{"compound": "C5H5N9O6", "space_group": "P-1", "method": "r2SCAN+rVV10 shifted to the HSE06 gap", "589 nm refractive index along an indicatrix axis inclined at 50° to b": 1.64, "refractive index at 589 nm in a direction 32° from the a axis": 1.96, "n (λ = 589 nm, E at 32° to c)": 2.13}
{"compound": "CsMn2SnCl8", "space_group": "P-3", "method": "r2SCAN+U+rVV10 shifted to the HSE06 gap", "n(E ⊥ c) at 589 nm": 2.09, "RI at 589 nm (along c)": 2.17}
{"compound": "La3ScSe6", "space_group": "Cmc21", "method": "r2SCAN+rVV10 shifted to the HSE06 gap", "RI at 589 nm (along a)": 2.76, "refractive index n_b at 589 nm": 2.69, "RI at 589 nm (along c)": 2.76}
{"compound": "BiRhO3", "space_group": "Pnma", "method": "r2SCAN shifted to the HSE06 gap", "RI at 589 nm (along a)": 4.23, "refractive index n_b at 589 nm": 3.64, "RI at 589 nm (along c)": 3.74}
{"compound": "VSi2O6", "space_group": "Pbca", "method": "r2SCAN+U shifted to the HSE06 gap", "RI at 589 nm (along a)": 1.88, "refractive index n_b at 589 nm": 1.95, "RI at 589 nm (along c)": 1.93}
{"compound": "Dy2GeI2", "space_group": "P-3m1", "method": "r2SCAN+rVV10 shifted to the HSE06 gap", "n(E ⊥ c) at 589 nm": 2.49, "RI at 589 nm (along c)": 3.26}
{"compound": "C5H9GdN2O8", "space_group": "C2221", "method": "r2SCAN+rVV10 shifted to the HSE06 gap", "RI at 589 nm (along a)": 1.61, "refractive index n_b at 589 nm": 1.63, "RI at 589 nm (along c)": 1.57}
{"compound": "Zn3AsIBr2", "space_group": "Pm", "method": "r2SCAN+rVV10 shifted to the HSE06 gap", "refractive index at 589 nm in a direction 7° from the a axis": 2.31, "RI at 589 nm (close to the ab-plane normal)": 2.40, "refractive index n_b at 589 nm": 2.42}